Computed values

quartz (silicon(IV) oxide) (No. 154), Sc substituting for Si, charge 0, spin 1/2, about C1 symmetry, nucleus: Sc with 4 O at 1.89 to 2.11 Å, part of the defect, 2.11 Å from the atom with the most spin by DD-PBE0 on HSE06 geometries (remark: not checked against measurements; HSE06, which gave the structure, may spread the hole too far) → scandium-45 quadrupole coupling constant (QCC) -46.4 MHz